Computed values

non-crystalline Si₃N₄ with 4.3 surface NH₂ and 4.3 surface NH per square nanometer, reaction [C4H7O2]* + Ru(EtCp)2 → EtCp* + [C4H7O2]Ru(EtCp) (Ru(EtCp)2 = bis(ethylcyclopentadienyl)ruthenium) at a full inhibitor layer of butanoic acid (bound by nPrCOOH + NH2* → C4H7O2* + NH3; 4.3 per nm²), A = 1.16 nm², P = 10 Pa
functional: transition-state theory on HSE06-D3(BJ)//r2SCAN+rVV10
remark: not checked against measurements; from a constrained structure, not a true saddle; its edge-sharing tetrahedra may be unusually reactive; one patch of a glass that a learned potential made; the final products' energy is unknown; the slab has a lower form; with estimated vibrations
log10 of the net rate per site in s⁻¹, ignoring competing reactions (150 °C): -95.1
log10 of the net rate per site in s⁻¹, ignoring competing reactions (250 °C): -77.2
log10 of the net rate per site in s⁻¹, ignoring competing reactions (350 °C): -65.0

amorphous SiO₂ with 4.1 OH per 100 Å² of surface, reaction O-H* + Ru(cymene)(chd) → O-Ru(cymene)(chd·H)* (Ru(cymene)(chd) = (1,3-cyclohexadiene)(p-cymene)ruthenium) at a full inhibitor layer of (dimethylamino)trimethylsilane (bound by SiMe3(NMe2) + H* → SiC3H9* + C2H7N; 2.8 per nm²), A = 1.45 nm², P = 10 Pa
functional: transition-state theory on HSE06-D3(BJ)//r2SCAN+rVV10
remark: not checked against measurements; a spectator ligand has slipped on or left its metal; one patch of a glass that a learned potential made; the product can fall back, so it assumes a further step that takes 1 s; the slab has a lower form; with estimated vibrations
log10 of the net rate per site in s⁻¹, ignoring competing reactions (150 °C): -35.9
log10 of the net rate per site in s⁻¹, ignoring competing reactions (250 °C): -32.2
log10 of the net rate per site in s⁻¹, ignoring competing reactions (350 °C): -29.6